Computed values

We ran r²SCAN with the RPA's correction on the neutral V_N defect in Mg2PN3 (space group Cmc21) and found that its energy of a vacancy of N with the RPA's correction is 4.45 eV. When the neutral V_N defect in lithium zirconium nitride (space group P-3m1) is calculated with r²SCAN with the RPA's correction, the energy of a vacancy of N with the RPA's correction is 4.34 eV.